Simulation summary

Compound	Symmetry	System	Theory	Remark	Result
Sn2GeSi	Pmm2	(001) plane strained biaxially by +0.75%	r²SCAN	-	d_max from Sn to its first coordination shell 2.779 Å; strain component in the direction normal to (001) -0.614 %
Rh2Sn3Pb	Fmm2	under an applied pressure of 3 GPa	r²SCAN	-	d_max from Sn to its first coordination shell 3.589 Å; relative volume change -2.460 %
HfMoSn2S8	C2/m	(010) plane strained biaxially by +0.75%	r²SCAN	-	d_max from Sn to its first coordination shell 2.617 Å; strain component in the direction normal to (010) -0.459 %
Cu2ZnSnS3Se	P1	ε_[010] = +2%, uniaxial	r²SCAN	-	d_max from Sn to its first coordination shell 2.548 Å; mean lateral strain ε_lat -0.754 %
CoAu2CuSn2	Immm	ε_[100] = +1.5%, uniaxial	GGA-PBEsol	not the ground state	d_max from Sn to its first coordination shell 2.866 Å; mean lateral strain ε_lat -0.514 %
HfSnS2Se2	Cm	ε_[001] = -1.5%, uniaxial	r2SCAN+D3(BJ)	-	d_max from Sn to its first coordination shell 2.678 Å; mean lateral strain ε_lat 0.370 %
BaCaAg2Sn2	Imm2	(100) plane strained biaxially by -2.25%	r²SCAN	-	d_max from Sn to its first coordination shell 3.581 Å; strain component in the direction normal to (100) 1.597 %
PbSi3C3Sn	Pm	(001) plane strained biaxially by -1%	r²SCAN	-	d_max from Sn to its first coordination shell 2.426 Å; strain component in the direction normal to (001) 0.639 %
Si2GeSn	Fmm2	under an applied pressure of 2 GPa	r²SCAN	-	d_max from Sn to its first coordination shell 2.603 Å; relative volume change -2.772 %
NaAlSnTeSe3	P1	-	r²SCAN	-	d_max from Sn to its first coordination shell 2.749 Å
Na2Li2SnO4	C2/m	ε_[100] = +3%, uniaxial	r²SCAN	-	d_max from Sn to its first coordination shell 2.145 Å; mean lateral strain ε_lat -0.389 %
SnPtS3Se	Cm	ε_[001] = +3%, uniaxial	r2SCAN+D3(BJ)	-	d_max from Sn to its first coordination shell 2.671 Å; mean lateral strain ε_lat -1.080 %
SnSi3	Cmcm	(001) plane strained biaxially by -3%	r²SCAN	-	d_max from Sn to its first coordination shell 2.640 Å; strain component in the direction normal to (001) 2.209 %
SnSTe	C2/m	(100) plane strained biaxially by -1.6%	r2SCAN+rVV10	-	d_max from Sn to its first coordination shell 2.894 Å; strain component in the direction normal to (100) 1.630 %
SnGe3S4	Pm	+1.2% biaxial strain in the (001) plane	r2SCAN+rVV10	-	d_max from Sn to its first coordination shell 2.646 Å; strain component in the direction normal to (001) -0.664 %
SnO	Pca21	-	r2SCAN+rVV10	-	d_max from Sn to its first coordination shell 2.118 Å
IrSnTe4	C2/m	ε_[001] = +1.5%, uniaxial	r²SCAN	-	d_max from Sn to its first coordination shell 2.974 Å; mean lateral strain ε_lat -0.485 %
Cd2Sn2As2BiSb	C2	under an applied pressure of 1 GPa	r²SCAN	-	d_max from Sn to its first coordination shell 2.866 Å; relative volume change -2.131 %
SnSeS4	P2/m	at 4 GPa	r2SCAN+rVV10	-	d_max from Sn to its first coordination shell 2.543 Å; relative volume change -9.134 %
orthorhombic tin(II) sulfide	Pnma	under an applied pressure of 1.5 GPa	r²SCAN	-	d_max from Sn to its first coordination shell 2.640 Å; relative volume change -5.067 %
Si2CSn	Fmm2	(010) plane strained biaxially by +3%	r²SCAN	-	d_max from Sn to its first coordination shell 2.281 Å; strain component in the direction normal to (010) -1.607 %
CdPb3Sn2S6	Pm	at 1.5 GPa	GGA-PBEsol	-	d_max from Sn to its first coordination shell 3.039 Å; relative volume change -2.679 %
In8SnPb	C2/m	(010) plane strained biaxially by -0.8%	r²SCAN	-	d_max from Sn to its first coordination shell 3.815 Å
GePb2Si2C4Sn	P1	-	HSE	-	d_max from Sn to its first coordination shell 2.262 Å